RPBE predicts that hexagonal SiC [P6₃mc] (4H polytype, [101̄0] uniaxial tension, all other stress components zero) (remark: not checked against measurements) has an engineering tensile strain at the peak stress of 17.5 %.